First-principles data

Calculations on an O atom (bonded to 4 Zn; 2.82 Å from the defect) at an O vacancy holding one H (charge +1; as H on metal; the missing O was bonded to 1 Ga and 3 Zn; nearest metals Ga at 1.8 Å, Zn at 2.0 Å, Zn at 2.3 Å, Zn at 3.1 Å and Ga at 3.4 Å) in amorphous gallium zinc oxide with an atomic Ga:Zn ratio of 1:2 with DFT-r2SCAN (remark: such values missed their lab check; a learned potential made the glass; includes a lasting rearrangement of the glass) yield a NQCC C_Q for ¹⁷O of 1.31 MHz and an electric field gradient asymmetry parameter of 0.79.
Calculations on cation-codoped polar orthorhombic HfO$_2$ containing Y (12.5% of cation sites) and Mo (6.25% of cation sites) (stress-free cell, one SQS of composition Hf$_{26}$Y$_4$Mo$_2$O$_{64}$, uniform +P to -P reversal, polar ↔ spacer layers) with DFT-PBEsol (remark: not checked against measurements) yield an energy of the switched state relative to the initial state, with the dopant sites unchanged of 7.5 meV per formula unit and a spontaneous polarization P$_s$ (half the switched charge along c) of 48.2 μC cm⁻².
Calculations on C on O's site in alpha-Al2O3 (R-3c) (net spin 1 μB at charge +5 and 0 μB at charge +4, in a metastable form at charge +4) with DFT-HSE06 (remark: it has rearranged away from the named sites; one charge is never the lowest (negative U); the same atoms are lower as another defect; an unsure charge correction; such values missed their lab check) yield a spectral width of the emission at T = 0 K (e⁻ capture, initial q = +5) of 0.85 eV.
Calculations on the reaction O-H* + O-Co(iPr-amd)* → (O)2Co* + HiPr-amd (later ligand exchange; following O-H* + Co(iPr-amd)2 → O-Co(iPr-amd)* + HiPr-amd; the grafted Co is bonded to one O of the surface; iPr-amd = N,N'-diisopropylacetamidinato) on amorphous SiO$_2$ with 4.1×10¹⁴ OH/cm² (1.45 nm² supercell) with HSE06-D3(BJ)//r²SCAN+rVV10 (remark: r2SCAN+rVV10 missed its lab check on barriers; a spin crossing wasn't calculated; may be largely strain; one patch of a glass that a learned potential made; the reference surface isn't in its lowest form) yield a ΔE‡ (from the start of the path) of 0.05 eV, a barrier for the back reaction of the adsorbed products of 0.83 eV and an overall energy barrier including desorption (largest rise from any state to a later one) of 2.41 eV.
With harmonic transition-state theory on RPBE//rev-vdW-DF2, we obtain for the reaction Rh(hfac)(CO)2* → Rh(CO)2* + hfac* on Rh(111) precovered with 2.5 I per nm² (1.57 nm² cell, hfac: hexafluoroacetylacetonate) (remark: a ligand is bound by another atom than usual; the barrier may be too high, as the path starts above the reactants' lowest state) a log10 of the reverse reaction rate per site in s⁻¹ at unit coverages and 300 °C of 5.2.
Calculations on Cr on Al's site in Ga3AlP4 (P-43m) (an ordered alloy) with DFT-r2SCAN yield a shortest Cr–P bond length, q = -2 of 2.39 Å and an off-centre displacement of the Cr atom at charge -2 of 0.01 Å.
Calculations on AlH(CH3) adsorbed on Al-terminated RuAl(100) precovered with 5.6 Cl per nm² (1.07 nm² cell) with r²SCAN+rVV10//rev-vdW-DF2 (remark: the same calculation in rev-vdW-DF2 missed its lab check on clean surfaces; the search may have missed a lower arrangement of the layer) yield a formation energy relative to Al(s) and CH$_4$(g) of -0.97 eV and a coverage-induced change in adsorption energy from the clean surface (positive if weaker) of -1.19 eV.
With TASK, we obtain for N vacancy close to the Si(111)/Si$_3$N$_4$ interface (distance to interface 1 = 2.4 Å, in a-Si$_3$N$_4$, Si coordination number 3) (remark: one site in one model; the defect moves or rebonds away from this site; the same calculation in HSE06 missed its lab check) an effective electron correlation energy, U_eff, of the defect in charge state 0 of -2.79 eV.